{"compound": "dissociation of adsorbed Hf(NH2)F4 into adsorbed Hf(NH2)F3 and F on the Hf/N-terminated HfN(100) surface", "method": "RPBE//rev-vdW-DF2", "remark": "this method puts whole depositions too far uphill", "ΔrE for separately adsorbed species [eV]": 0.56}
{"compound": "Rh(100) surface reaction C₆H₆* + O* → c-CCHCHCHCHCH* + OH*", "method": "rev-vdW-DF2", "remark": "not checked against measurements", "ΔrE for separately adsorbed species [eV]": 0.88}